With DFT-r2SCAN, we obtain for a (116) slab of CaPd9Hg2 intermetallic (I4/mmm, tetragonal) a surface energy of 1.2 J m⁻².
With DFT-r2SCAN, we obtain for ordered CuI0.5Br1.5 (Imm2, orthorhombic) (remark: the magnetic order is undecided) a magnetization M of 0.0 μB per atom.
Calculations on ScGa3O6 (Cm) with DFT-r2SCAN yield a ρ of 5.20 g cm⁻³, an energy above the convex hull of competing phases of 17 meV atom⁻¹ and a cohesive energy per atom of 5.44 eV/atom.
With DFT-r2SCAN, we obtain for the neutral v(Nb) defect in calcium yttrium niobium oxide Ca2YNbO6 (P2_1/c, monoclinic) a change in total supercell magnetisation on introducing a vacancy of 1 Bohr magnetons.
With a learned potential, on a structure that the potential relaxed and DFT didn't, we obtain for ZrPd5Pb2 intermetallic (I4/mmm, tetragonal) a MLIP-relaxed volume (no DFT relaxation) of 19.32 Å3/atom, a MLFF formation energy E_form of the MLFF-optimised structure without DFT re-optimisation of -0.486 eV/atom and a MLIP energy above competing phases (MLIP-relaxed structure, no DFT relaxation) of 106 meV atom⁻¹.
With DFT-r2SCAN, we obtain for the potassium nickel silicide KNi2Si2 (I4/mmm, tetragonal) a heat of formation of -0.2 eV/atom.
With r2SCAN+rVV10, we obtain for the cesium zinc selenide Cs4ZnSe4 (P2_1/m, monoclinic) a magnetization M of 0.0 μB per atom.
With an estimate of Ce³⁺'s light (r2SCAN+U ΔSCF and a learned potential's force constants), we obtain for LaLu(BO3)2 (P-1) a Ce(III) luminescence Stokes shift (est.) of 0.50 eV and an estimated FWHM of each of the two Ce³⁺ emission bands at 300 K of 277 meV.
Calculations on VO[BO2F(OH)] (P2_12_12_1, orthorhombic) with r2SCAN+U+rVV10 yield a heat of formation of -2.2 eV/atom.
Calculations on Si2O3 (R-3c, rhombohedral) with derived from HSE06, and from the study of self-trapping (r2SCAN, with the carrier's self-interaction removed), with any spin-orbit correction yield a calculated separation of the self-trapped hole level from the CBM (any SOC correction included in the gap) of 4.15 eV.
Calculations on ordered Mg0.25Zn0.75O (P6_3mc, hexagonal) with DFT-r2SCAN yield a ρ of 4.99 g cm⁻³, an energy above the convex hull of competing phases of 25 meV atom⁻¹ and a cohesive energy per atom of 4.11 eV/atom.
With r2SCAN+rVV10, we obtain for Cs2GeCl4 (P2_12_12, orthorhombic) a V/N of 36 Å3/atom.